{"compound": "monoclinic SnCuPd4", "space_group": "No. 12", "method": "r2SCAN", "free-carrier plasma energy without interband screening [eV]": 6.17, "smallest principal value of unscreened ħω_p [eV]": 5.64, "LSPR quality factor −ε′/ε″ (λ = 633 nm)": 0.54, "total solar absorptance of an opaque surface [%]": 33, "daylight transmittance of a 10 nm film [%]": 31, "hyperbolic bandwidth [eV]": 0.00}
{"compound": "Cu5ZnGa2", "space_group": "P4/mmm", "method": "r2SCAN", "free-carrier plasma energy without interband screening [eV]": 8.78, "first (lowest) plasmon energy [eV]": 14.29, "LSPR quality factor −ε′/ε″ (λ = 633 nm)": 0.37, "total solar absorptance of an opaque surface [%]": 25, "daylight transmittance of a 10 nm film [%]": 34, "hyperbolic bandwidth [eV]": 0.00}
{"compound": "orthorhombic Mo3VP2", "space_group": "No. 71", "method": "r2SCAN", "free-carrier plasma energy without interband screening [eV]": 4.35, "smallest principal value of unscreened ħω_p [eV]": 4.17, "first (lowest) plasmon energy [eV]": 22.89, "total solar absorptance of an opaque surface [%]": 40, "daylight transmittance of a 10 nm film [%]": 15, "hyperbolic bandwidth [eV]": 0.00}
{"compound": "monoclinic InAu5", "space_group": "No. 12", "method": "r2SCAN", "free-carrier plasma energy without interband screening [eV]": 8.18, "smallest principal value of unscreened ħω_p [eV]": 8.05, "LSPR quality factor −ε′/ε″ (λ = 633 nm)": 1.5, "total solar absorptance of an opaque surface [%]": 21, "daylight transmittance of a 10 nm film [%]": 39, "hyperbolic bandwidth [eV]": 0.00}
{"compound": "trigonal Pa2PI2", "space_group": "No. 164", "method": "r²SCAN+rVV10", "free-carrier plasma energy without interband screening [eV]": 1.75, "smallest principal value of unscreened ħω_p [eV]": 0.23, "first (lowest) plasmon energy [eV]": 17.27, "total solar absorptance of an opaque surface [%]": 67, "daylight transmittance of a 10 nm film [%]": 60, "hyperbolic bandwidth [eV]": 0.00}
{"compound": "monoclinic Pd2Sr3Ge4", "space_group": "No. 12", "method": "r2SCAN", "free-carrier plasma energy without interband screening [eV]": 3.67, "smallest principal value of unscreened ħω_p [eV]": 1.17, "first (lowest) plasmon energy [eV]": 12.62, "total solar absorptance of an opaque surface [%]": 52, "daylight transmittance of a 10 nm film [%]": 37, "hyperbolic bandwidth [eV]": 0.64}
{"compound": "W3Ni3C", "space_group": "Fd-3m", "method": "r2SCAN", "free-carrier plasma energy without interband screening [eV]": 1.99, "LSPR quality factor −ε′/ε″ (λ = 633 nm)": 0.24, "total solar absorptance of an opaque surface [%]": 36, "daylight transmittance of a 10 nm film [%]": 16, "absorptive part ε_2 of the interband dielectric function averaged from 800 to 2500 nm": 57}
{"compound": "orthorhombic GaNi2Y2", "space_group": "No. 71", "method": "r2SCAN", "free-carrier plasma energy without interband screening [eV]": 3.94, "smallest principal value of unscreened ħω_p [eV]": 2.67, "first (lowest) plasmon energy [eV]": 13.86, "LSPR quality factor −ε′/ε″ (λ = 633 nm)": 0.03, "total solar absorptance of an opaque surface [%]": 41, "daylight transmittance of a 10 nm film [%]": 25}
{"compound": "Rh3Pt2Ga3", "space_group": "Immm", "method": "r2SCAN", "free-carrier plasma energy without interband screening [eV]": 4.18, "smallest principal value of unscreened ħω_p [eV]": 3.80, "first (lowest) plasmon energy [eV]": 20.08, "LSPR quality factor −ε′/ε″ (λ = 633 nm)": 0.24, "total solar absorptance of an opaque surface [%]": 40, "daylight transmittance of a 10 nm film [%]": 25}
{"compound": "orthorhombic WNbTa14", "space_group": "No. 65", "method": "r2SCAN", "free-carrier plasma energy without interband screening [eV]": 6.88, "smallest principal value of unscreened ħω_p [eV]": 5.87, "first (lowest) plasmon energy [eV]": 22.24, "LSPR quality factor −ε′/ε″ (λ = 633 nm)": 0.38, "total solar absorptance of an opaque surface [%]": 32, "daylight transmittance of a 10 nm film [%]": 40}
{"compound": "tetragonal Y2Ge3", "space_group": "No. 127", "method": "r2SCAN", "free-carrier plasma energy without interband screening [eV]": 3.54, "smallest principal value of unscreened ħω_p [eV]": 2.90, "first (lowest) plasmon energy [eV]": 15.33, "LSPR quality factor −ε′/ε″ (λ = 633 nm)": 0.33, "total solar absorptance of an opaque surface [%]": 40, "daylight transmittance of a 10 nm film [%]": 22}
{"compound": "La3Ga2Ge4", "space_group": "C2/m", "method": "r2SCAN", "free-carrier plasma energy without interband screening [eV]": 3.66, "smallest principal value of unscreened ħω_p [eV]": 2.88, "first (lowest) plasmon energy [eV]": 13.27, "total solar absorptance of an opaque surface [%]": 46, "daylight transmittance of a 10 nm film [%]": 27, "hyperbolic bandwidth [eV]": 0.00}
{"compound": "orthorhombic Li4P3", "space_group": "No. 62", "method": "r2SCAN", "free-carrier plasma energy without interband screening [eV]": 2.38, "smallest principal value of unscreened ħω_p [eV]": 0.65, "first (lowest) plasmon energy [eV]": 1.85, "width Δ(ħω) of the transparency band above the plasmon [eV]": 0.00, "total solar absorptance of an opaque surface [%]": 67, "daylight transmittance of a 10 nm film [%]": 63}
{"compound": "cubic InMg3Se4", "space_group": "No. 215", "method": "r²SCAN+rVV10", "free-carrier plasma energy without interband screening [eV]": 2.30, "first (lowest) plasmon energy [eV]": 0.93, "interband transition threshold [eV]": 1.44, "width Δ(ħω) of the transparency band above the plasmon [eV]": 0.51, "total solar absorptance of an opaque surface [%]": 80, "daylight transmittance of a 10 nm film [%]": 82}
{"compound": "tetragonal Ta2LaLi2O7", "space_group": "No. 139", "method": "r2SCAN", "free-carrier plasma energy without interband screening [eV]": 2.61, "smallest principal value of unscreened ħω_p [eV]": 0.13, "first (lowest) plasmon energy [eV]": 1.93, "interband transition threshold [eV]": 0.50, "width Δ(ħω) of the transparency band above the plasmon [eV]": 3.31, "total solar absorptance of an opaque surface [%]": 72}
{"compound": "hexagonal Rh6CaGeAs3", "space_group": "No. 187", "method": "r2SCAN", "free-carrier plasma energy without interband screening [eV]": 2.99, "smallest principal value of unscreened ħω_p [eV]": 2.86, "first (lowest) plasmon energy [eV]": 20.36, "total solar absorptance of an opaque surface [%]": 46, "daylight transmittance of a 10 nm film [%]": 22, "hyperbolic bandwidth [eV]": 0.00}
{"compound": "AuCu3-type In3Th", "method": "r2SCAN", "free-carrier plasma energy without interband screening [eV]": 6.45, "first (lowest) plasmon energy [eV]": 12.40, "LSPR quality factor −ε′/ε″ (λ = 633 nm)": 0.49, "total solar absorptance of an opaque surface [%]": 29, "daylight transmittance of a 10 nm film [%]": 20, "absorptive part ε_2 of the interband dielectric function averaged from 800 to 2500 nm": 37}
{"compound": "orthorhombic PdRhNi2", "space_group": "No. 47", "method": "r2SCAN", "free-carrier plasma energy without interband screening [eV]": 6.39, "smallest principal value of unscreened ħω_p [eV]": 5.89, "LSPR quality factor −ε′/ε″ (λ = 633 nm)": 0.84, "total solar absorptance of an opaque surface [%]": 25, "daylight transmittance of a 10 nm film [%]": 18, "hyperbolic bandwidth [eV]": 0.00}
{"compound": "monoclinic Y4CNSe2", "space_group": "No. 10", "method": "r2SCAN", "free-carrier plasma energy without interband screening [eV]": 3.60, "smallest principal value of unscreened ħω_p [eV]": 2.93, "first (lowest) plasmon energy [eV]": 1.30, "width Δ(ħω) of the transparency band above the plasmon [eV]": 0.34, "total solar absorptance of an opaque surface [%]": 65, "daylight transmittance of a 10 nm film [%]": 56}
{"compound": "tetragonal PdRa2O4", "space_group": "No. 139", "method": "r2SCAN", "free-carrier plasma energy without interband screening [eV]": 3.57, "smallest principal value of unscreened ħω_p [eV]": 0.57, "first (lowest) plasmon energy [eV]": 2.40, "width Δ(ħω) of the transparency band above the plasmon [eV]": 0.00, "total solar absorptance of an opaque surface [%]": 60, "daylight transmittance of a 10 nm film [%]": 77}
{"compound": "monoclinic Y6As5", "space_group": "No. 12", "method": "r²SCAN+rVV10", "free-carrier plasma energy without interband screening [eV]": 2.46, "smallest principal value of unscreened ħω_p [eV]": 2.38, "first (lowest) plasmon energy [eV]": 16.09, "total solar absorptance of an opaque surface [%]": 64, "daylight transmittance of a 10 nm film [%]": 38, "hyperbolic bandwidth [eV]": 0.00}
{"compound": "orthorhombic Zn4Cu4Zr3", "space_group": "No. 71", "method": "r2SCAN", "free-carrier plasma energy without interband screening [eV]": 4.32, "smallest principal value of unscreened ħω_p [eV]": 2.47, "first (lowest) plasmon energy [eV]": 14.47, "LSPR quality factor −ε′/ε″ (λ = 633 nm)": 0.48, "total solar absorptance of an opaque surface [%]": 37, "daylight transmittance of a 10 nm film [%]": 28}
{"compound": "orthorhombic EuGe2 (europium digermanide)", "space_group": "No. 65", "method": "r2SCAN", "free-carrier plasma energy without interband screening [eV]": 3.95, "smallest principal value of unscreened ħω_p [eV]": 2.91, "first (lowest) plasmon energy [eV]": 13.45, "LSPR quality factor −ε′/ε″ (λ = 633 nm)": 0.33, "total solar absorptance of an opaque surface [%]": 40, "daylight transmittance of a 10 nm film [%]": 28}
{"compound": "trigonal Bi4AgTe7", "space_group": "No. 164", "method": "r²SCAN+rVV10", "free-carrier plasma energy without interband screening [eV]": 1.72, "smallest principal value of unscreened ħω_p [eV]": 1.16, "first (lowest) plasmon energy [eV]": 16.34, "total solar absorptance of an opaque surface [%]": 43, "daylight transmittance of a 10 nm film [%]": 9, "hyperbolic bandwidth [eV]": 0.00}